Within HSE, O interstitial near the amorphous Al2O3/amorphous InGaZnO4 interface (2.3 Å from interface 1 in a-InGaZnO4, bonded to 2 O for q = +2 and to 2 Ga + 1 Zn for q = -2) (remark: one site in one model; the glass itself may hold the carrier; includes a wider rearrangement of the stack; the defect moves or rebonds away from this site; this method missed its lab check) is found to have a transition level above valence band of amorphous InGaZnO4 (+2/0) of 0.91 eV, a transition level below conduction band of amorphous InGaZnO4 (+2/0) of 1.71 eV, a transition level above valence band of amorphous Al2O3 (+2/0) of 0.50 eV and a transition level below conduction band of amorphous Al2O3 (+2/0) of 4.94 eV.
defect complex of an oxygen vacancy and an added nitrogen atom near the a-SiO2/a-InGaZnO4 heterointerface (a-InGaZnO4 side of interface 1, d = 6.4 Å) was studied in r²SCAN (remark: one site in one model; a metastable level in HSE06; the glass itself may hold the carrier; includes a wider rearrangement of the stack; an unsure charge correction; the same calculation in HSE06 missed its lab check), where its transition level above valence band of amorphous InGaZnO4 (+3/+2) equals 1.06 eV.